DFT results

Compound  Space group  Method  Remark  Formation energy referenced to the P63/mmc phases of AuBi and AuIn [meV/atom]
Au6In5Bi  R32  TM  doubtful: it includes the strain energy of another functional's geometry  -0.805
hexagonal intermetallic Au2InBi  #187  RPA@r2SCAN  -  2.556